When a Zn atom (with a share of the trapped electrons; neighbours O at 1.93, 2.02 and 2.24 Å; nearest metal Zn at 2.42 Å; 3.48 Å from the defect) at interstitial H (charge -1; as a hydroxyl; nearest metals In at 2.7 Å, In at 2.8 Å, Ga at 3.2 Å, In at 3.5 Å and Zn at 3.5 Å) in a-InGaZnO₄ model prepared by cooling at 270 K/ps is calculated with r2SCAN ΔSCF (remark: not checked against measurements; a learned potential made the glass; it may ionize in a larger cell; metals trap two of the electrons, and in HSE06 such forms are almost never as stable as charge +1; without the cell's charged background, about 0.2 eV higher per unit of positive charge), the Zn 2p chemical shift in binding energy, referenced to the average of all Zn sites in the defect-free film is -0.21 eV.
When a Zn atom (neighbours O at 1.94, 1.95 and 1.97 Å; H at 1.78 Å; nearest metal Zn at 2.97 Å; 1.78 Å from the defect) at an O vacancy holding two H (charge 0; as two H on metals; the missing O was bonded to 2 In and 2 Zn; nearest metals In at 2.1 Å, Zn at 2.2 Å, Zn at 2.3 Å, In at 2.3 Å and Zn at 3.3 Å) in amorphous In-Zn-O with In:Zn = 2:1 is calculated with r2SCAN ΔSCF (remark: not checked against measurements; a learned potential made the glass), the Zn 2p chemical shift in binding energy, referenced to the average of all Zn sites in the defect-free film is 0.09 eV.
When a Zn atom (neighbours O at 1.90, 1.94 and 2.08 Å; H at 1.72 Å; nearest metal In at 2.84 Å; 1.72 Å from the defect) at an O vacancy holding two H (charge 0; as two H on metals; the missing O was bonded to 1 In, 1 Ga and 1 Zn; nearest metals Ga at 2.2 Å, Zn at 2.2 Å, In at 2.3 Å, Zn at 3.3 Å and Zn at 3.5 Å) in In-Ga-Zn oxide (amorphous, 1:3:6 metal atomic ratio) is calculated with LAK ΔSCF on r2SCAN geometries (remark: not checked against measurements; a learned potential made the glass), the Zn 2p chemical shift in binding energy, referenced to the average of all Zn sites in the defect-free film is 0.16 eV.
When an Au_Zn center in wurtzite ZnO (charge +1, atom: Zn with 3 O at 1.90 Å, 5.4 Å from the defect) is calculated with r2SCAN ΔSCF (remark: such values missed their lab check, which had only other elements), the Zn 2p binding energy shift with respect to the pristine bulk is 1.18 eV, the Zn 2p initial-state CLS vs. defect-free bulk is 1.34 eV and the ΔEB(Zn 2p) due to final-state effects (vs. the pristine host) is -0.16 eV.
We ran r2SCAN ΔSCF on a Zn atom (neighbours O at 1.92, 1.97 and 2.31 Å; H at 1.57 Å; nearest metal Zn at 2.93 Å; 1.57 Å from the defect) at an O vacancy holding one H (charge -1; as H on metal; the missing O was bonded to 1 In, 1 Ga and 1 Zn; nearest metals Zn at 1.8 Å, In at 2.3 Å, Ga at 2.8 Å, Zn at 3.2 Å and Ga at 3.5 Å) in In-Ga-Zn oxide (amorphous, 1:3:2 metal atomic ratio) (remark: not checked against measurements; a learned potential made the glass; metals trap two of the electrons, and in HSE06 such forms are almost never as stable as charge +1; includes a lasting rearrangement of the glass; without the cell's charged background, about 0.2 eV higher per unit of positive charge) and found that its Zn 2p chemical shift in binding energy, referenced to the average of all Zn sites in the defect-free film is 0.20 eV.
When a Zn atom (with a share of the trapped electrons; neighbours O at 1.99, 1.99 and 2.01 Å; nearest metal Zn at 2.64 Å; 1.71 Å from the defect) at an O vacancy (charge 0; the missing O was bonded to 4 Zn; nearest metals Zn at 1.7 Å, Zn at 1.8 Å, Zn at 2.0 Å, Zn at 2.1 Å and Zn at 2.8 Å) in amorphous In-Ga-Zn oxide (In:Ga:Zn = 1:1:4) is calculated with LAK ΔSCF on r2SCAN geometries (remark: not checked against measurements; a learned potential made the glass), the Zn 2p chemical shift in binding energy, referenced to the average of all Zn sites in the defect-free film is -0.12 eV.
When the metal atom (of those within 4 Å) whose 1s level changes most at an O vacancy (charge +2) in amorphous In-Zn-O with In:Zn = 1:2 is calculated with r2SCAN ΔSCF (remark: not checked against measurements; a learned potential made the glass; without the cell's charged background, about 0.2 eV higher per unit of positive charge; some sites include a lasting rearrangement of the glass), the avg. ΔBE(Zn 2p) (4 Zn sites, vs. mean Zn BE of the defect-free film) is 0.77 eV, the minimum Zn 2p core-level binding-energy shift over 4 Zn sites (relative to the Zn mean in the defect-free film) is 0.59 eV and the Zn 2p binding energy minus its mean over Zn atoms in the defect-free film, highest of 4 sites where the atom in question is Zn is 1.12 eV.
We ran LAK ΔSCF on r2SCAN geometries on a Zn atom (neighbours O at 1.93, 1.95, 1.97 and 2.16 Å; nearest metal Zn at 2.98 Å; 2.23 Å from the defect) at interstitial H (charge +1; as a hydroxyl; nearest metals Zn at 2.2 Å, Zn at 2.3 Å, In at 2.7 Å, In at 2.8 Å and Zn at 2.9 Å) in amorphous In-Zn-O with In:Zn = 1:3 (remark: not checked against measurements; a learned potential made the glass; without the cell's charged background, about 0.2 eV higher per unit of positive charge) and found that its Zn 2p chemical shift in binding energy, referenced to the average of all Zn sites in the defect-free film is 0.14 eV.
We ran r2SCAN ΔSCF on a Zn atom (neighbours O at 1.97, 1.99, 2.04 and 2.11 Å; nearest metal In at 3.13 Å; 3.66 Å from the defect) at an O vacancy (charge +2; the missing O was bonded to 3 In; nearest metals In at 1.9 Å, In at 2.1 Å, In at 2.6 Å, Zn at 2.9 Å and Zn at 3.3 Å) in amorphous In-Zn-O with In:Zn = 1:1 (remark: not checked against measurements; a learned potential made the glass; without the cell's charged background, about 0.2 eV higher per unit of positive charge) and found that its Zn 2p chemical shift in binding energy, referenced to the average of all Zn sites in the defect-free film is 0.61 eV.
We ran r2SCAN ΔSCF on a Zn atom (neighbours O at 1.93, 1.93, 1.98 and 2.11 Å; nearest metal Zn at 2.81 Å) in In-Ga-Zn oxide (amorphous, 1:1:2 metal atomic ratio) (pristine structure from quench run 2) (remark: not checked against measurements; a learned potential made the glass) and found that its Zn 2p chemical shift in binding energy, referenced to the average of all Zn sites in the defect-free film is 0.06 eV.
When a Zn atom (with a share of the trapped electrons; neighbours O at 1.93, 2.03 and 2.08 Å; nearest metal In at 2.59 Å; 4.19 Å from the defect) at interstitial H (charge -1; as a hydroxyl; nearest metals In at 2.6 Å, Zn at 2.6 Å, In at 2.7 Å, Zn at 2.7 Å and In at 2.8 Å) in amorphous In-Ga-Zn oxide (In:Ga:Zn = 5:1:6) is calculated with LAK ΔSCF on r2SCAN geometries (remark: not checked against measurements; a learned potential made the glass; the structure isn't a minimum in HSE06; it may ionize in a larger cell; metals trap two of the electrons, and in HSE06 such forms are almost never as stable as charge +1; without the cell's charged background, about 0.2 eV higher per unit of positive charge), the Zn 2p chemical shift in binding energy, referenced to the average of all Zn sites in the defect-free film is 0.06 eV.
We ran HSE06 ΔSCF on r2SCAN geometries on a Zn atom (neighbours O at 1.92, 1.98, 1.99 and 2.06 Å; nearest metal Zn at 2.71 Å) in amorphous In-Ga-Zn oxide (In:Ga:Zn = 2:1:1) (defect-free, quenched sample 6) (remark: not checked against measurements; a learned potential made the glass) and found that its Zn 2p chemical shift in binding energy, referenced to the average of all Zn sites in the defect-free film is -0.04 eV.